Calculated properties

When a (10-10) slab of Nb5Ge3C (P63/mcm) is calculated with DFT (r2SCAN), the surface formation energy is 2.1 J/m^2.
When the (131) surface of Mg8Cd7ZnTe4Se12 (P1) is calculated with DFT (r2SCAN), the surface formation energy is 0.4 J/m^2.
When a (211) slab of Pt7Au (Fm-3m) is calculated with DFT (r2SCAN), the surface formation energy is 1.8 J/m^2.
We ran DFT (r2SCAN) on a (11-22) slab of Hf3NbMn8 (P3m1) and found that its surface formation energy is 2.2 J/m^2.
When the (103) surface of SrPdGe3 (I4mm) is calculated with DFT (r2SCAN), the surface formation energy is 0.8 J/m^2.
When a (100) slab of Ba3Zr2S7 (I4/mmm) is calculated with DFT (r2SCAN), the surface formation energy is 0.5 J/m^2.
We ran r2SCAN+rVV10 on the (101) surface of chalcopyrite AgAlS2 (I-42d) and found that its surface formation energy is 0.7 J/m^2.
When a (10-12) slab of ordered Hf0.5Ti1.5C (P-3m1) is calculated with DFT (r2SCAN), the surface formation energy is 2.1 J/m^2.